{"compound": "Ge replacing a dangling-bond Al atom whose three back-bonds go to N, near the Si3N4/Al0.25Ga0.75N interface on the polar faces of Al0.25Ga0.75N", "system": "cation-polar (0001) Al0.25Ga0.75N/Si3N4 interface #1, site 0.7 Å into Al0.25Ga0.75N", "method": "HSE06", "remark": "one site in one model; one charge is only metastable; this method missed its lab check", "thermodynamic charge transition level ε(0/-1) referenced to the Al0.25Ga0.75N valence band maximum [eV]": 4.37, "thermodynamic charge transition level ε(-1/-2) referenced to the Al0.25Ga0.75N valence band maximum [eV]": 4.55}
{"compound": "an N vacancy near the interface of SiO2 on the polar faces of Al0.25Ga0.75N", "system": "5.8 Å into the Al0.25Ga0.75N from interface 2, the N face, (000-1), of Al0.25Ga0.75N against SiO2, at a site bonded to 2 Al + 2 Ga", "method": "HSE06", "remark": "one site in one model; includes a wider rearrangement of the stack; not converged with the cell's size; an unsure charge correction; this method missed its lab check", "thermodynamic charge transition level ε(+3/+1) referenced to the Al0.25Ga0.75N valence band maximum [eV]": 0.81, "CTL (+3/+1) depth below the Al0.25Ga0.75N CBM [eV]": 2.91, "(+3/+1) charge transition level above the a-SiO2 VBM [eV]": 1.77, "E_CBM(a-SiO2) − ε(+3/+1) [eV]": 5.70}
{"compound": "N-vacancy–2H complex near the interface of an Al2O3 overlayer on Al0.25Ga0.75N(0001)", "system": "Ga-face Al0.25Ga0.75N(0001)/Al2O3, interface no. 1, 1.5 Å on the Al0.25Ga0.75N side", "method": "HSE06", "remark": "one site in one model; one charge is only metastable; this method missed its lab check", "thermodynamic charge transition level ε(-1/-2) referenced to the Al0.25Ga0.75N valence band maximum [eV]": 4.55, "thermodynamic charge transition level ε(-2/-3) referenced to the Al0.25Ga0.75N valence band maximum [eV]": 4.59}